DFT results

We ran r2SCAN meta-GGA on a neutral Ti vacancy (next to 2 Al, 2 Mo and 8 Ti) in Ti4MoAl3 (Cm) (32-atom cell, from the pure elements) and found that its ΔE_f is 2.65 eV. When Hf3RhAu2Al3 (P-62m) is calculated with PET-MAD-S 1.6 (machine-learned potential), the lowest zone-center optical phonon frequency (negative if imaginary) is 101.8 cm^-1. We ran SevenNet-l3i5 (machine-learned potential) on the (100) surface plane of CuAl2-type Ta2Ni (I4/mcm, #140) (slab thickness = 12.3 Å) and found that its surface energy γ is 2.23 J m⁻². When tetragonal tungsten(VI) oxide (P4/nmm, #129) is calculated with DFT (PBEsol) (remark: doubtful), the hole conductivity effective mass (directional harmonic mean) is 1.649 mₑ. When tetragonal Zn2In3 (P4/mbm, #127) is calculated with DFT (PBEsol) (remark: without LO-TO splitting), the highest Γ-point phonon frequency is 179 cm^-1. When tetragonal cupric oxide (I4/m, #87) is calculated with r2SCAN meta-GGA, the cell parameter a is 6.824 Å and the unit-cell parameter c is 3.872 Å. When rhombohedral KGdS2 (R-3m, #166) is calculated with DFT (PBEsol), the formation energy from the elements is -1.92 eV atom⁻¹. When rhombohedral ordered Cd0.2Zn0.8Se0.8Te0.2 (R3m, #160) is calculated with DFT (PBEsol), the formation energy from the elements is -0.55 eV atom⁻¹. We ran r²SCAN+rVV10 on neutral v_Ni (13-fold site) in trigonal Ni6BSi2 (P31m, #157) (27-atom simulation cell, with respect to the elemental phases) and found that its ΔE_f is 1.11 eV. We ran r²SCAN+D3(BJ) on monoclinic ordered ZrI2Br0.25Cl0.75 (Cm, #8) and found that its energy relative to the composition-weighted average of ZrI2Cl and ZrI2Br in their Amm2 forms is 0.103 meV atom⁻¹. When the (10-10) surface plane of hexagonal CsMo3S3 (P63/m, #176) (slab thickness = 8.0 Å) is calculated with PET-MAD-S 1.6+D3(BJ) (machine-learned potential), the surface energy γ is 0.32 J m⁻². When the (10-10) surface plane of hexagonal LaScNiP2 (P63mc, #186) (slab thickness = 13.8 Å) is calculated with r²SCAN+rVV10, the WF is 3.24 eV.